rev-vdW-DF2 gives MnNiAs2S6 (C2) an avg. NN distance at the As site (4 neighbors) of 2.457 Å.
LDA predicts that antiperovskite Cr3GaN has a bulk modulus of 285 GPa.
PBE+D3(BJ) predicts that ordered ZrS1.8Se0.2 (P3m1) has an electron effective mass m* of 0.57 m_e.
MACE-MPA-0 (machine-learned potential) predicts that Y2RhZn (P4/mmm) (remark: without LO-TO splitting) has a highest phonon wavenumber at q = 0 (without LO–TO splitting) of 149 cm-1.
PET-OMat-S (machine-learned potential) predicts that TbIrSi2 (Immm) has a formation energy of -0.9 eV/atom.
PBEsol predicts that MnFe2Pd4Ni5 (Pmm2) ((100) biaxial strain, ε = +1.2%) has a longest Mn–neighbour distance in the first coordination sphere of 2.795 Å and an εzz (z normal to the (100) plane) of -1.392 %.
GFN1-xTB (tight binding) predicts that ordered Ga0.75In0.25N (P3m1) has a cell volume per atom of 14 A^3/atom.
PET-OMAD-S (machine-learned potential) predicts that Ga5AlN6 (P3m1) has a bulk modulus of 186 GPa.
PBEsol predicts that Zr3Ag (Pm-3m) ((001) biaxial strain, ε = -0.5%) has a DOS within ~0.2 eV of EF of 1.296 states/eV per atom, a mean Fermi velocity ⟨vF⟩ of 2.865 10⁵ m/s, a strain energy per atom of 0.377 meV/atom and a mean in-plane normal stress in the tension-positive convention of -0.531 GPa.
PBE predicts that Ca2OTe (R-3m) (remark: doubtful) has an electron effective mass m* of 0.32 m_e.
PBE predicts that TaMoN2 (P-6m2) has a DOS within ~0.2 eV of EF of 0.529 states/eV per atom and a mean Fermi velocity ⟨vF⟩ of 3.518 10⁵ m/s.
PBE gives a sheet of MoSe2 a theoretical bandgap of 1.4 eV.
PET-OMat-S (machine-learned potential) predicts that PtPd5Ge2Si (Pm) has a cell volume per atom of 15 A^3/atom.
LDA gives MgZnPI (P3m1) a formation energy of -0.5 eV/atom.
vdW-DF gives InGaNAs (R3m) a cell volume per atom of 22 A^3/atom.
HSE06@PBE gives MgSn2O3 (P2_1/m) (uniaxial strain ∥ [010]: +2.4%) a theoretical bandgap of 2.0 eV.
PBE predicts that ordered Sn0.5Ge0.25Si0.25 (P3m1) has a DOS within ~0.2 eV of EF of 0.129 states/eV per atom.
LDA+U gives CsFeBr4 (P4/mmm) a largest on-site spin moment of 3.823 μ_B.
PBE+D3(BJ) gives ordered Mg0.5Cd0.5Te (P-4m2) (uniaxial strain ∥ [001]: +1.2%) (remark: without LO-TO splitting) a highest phonon wavenumber at q = 0 (without LO–TO splitting) of 272 cm-1.
PBE gives HfSe2 (P21/c) a minimum first-shell distance around Hf of 2.619 Å and a longest Hf–neighbour distance in the first coordination sphere of 2.818 Å.
r²SCAN predicts that Ti2CN (Imm2) has a DOS within ~0.2 eV of EF of 0.567 states/eV per atom and a mean Fermi velocity ⟨vF⟩ of 2.863 10⁵ m/s.
PET-OMat-S (machine-learned potential) predicts that Ir11Ni (P-6m2) has a formation energy of 0.1 eV/atom.
PBEsol predicts that Ga3AsSb2 (P3m1) has a DOS within ~0.2 eV of EF of 0.035 states/eV per atom.
PBEsol predicts that CsLaMoO5 (P4/nmm) (at a pressure of 9 GPa) has a lattice constant a of 5.717 Å, a length of lattice vector c of 7.613 Å, a ρ of 5.976 g cm⁻³, a mean nearest-neighbor separation of 2.036 Å, a minimum first-shell distance around Mo of 1.741 Å and a longest Mo–neighbour distance in the first coordination sphere of 1.874 Å.